Simulation summary

Formula; Space group; Case; Functional; Result
tetragonal ordered Cs0.5Rb0.5K2TeH; I4/mmm; uniaxial strain ε = -4.5% along [110]; AM05; "strain energy per atom 6.308 meV per atom; uniaxial stress σ (positive in tension) -1.399 GPa"
trigonal ordered GaP0.5As0.25Sb0.25; P3m1; +2% [1-100] uniaxial strain, lateral dimensions fixed; r2SCAN meta-GGA; "strain energy per atom 3.536 meV per atom; uniaxial stress σ (positive in tension) 2.489 GPa"
monoclinic Rb2AuCuSe2; C2/m; uniaxial strain ε = +1% along [001]; GGA-PBEsol; "strain energy per atom 0.414 meV per atom; uniaxial stress σ (positive in tension) 0.389 GPa"
GaAlP2; P-4m2; +6.75% shear strain between [100] and [001]; GFN1-xTB (tight binding); "strain energy per atom 15.23 meV per atom; shearing stress 3.340 GPa"